Compound & Space group & Functional & Result & measured \\
\hline
Co₂Pd₁₄S₇(110) surface & Fmm2 & PBEsol & surface formation energy 1.22 J/m2 & - \\
BaVS₃ & Cmcm & r2SCAN+rVV10 & theoretical density 3.99 g/cm^3; energy relative to competing phases 40 meV atom⁻¹; crystal binding energy relative to isolated atoms 4.93 eV atom⁻¹ & BaVS3 (hexagonal, P63/mmc): density = 4.28 g/cm³ (X-ray diffraction) \\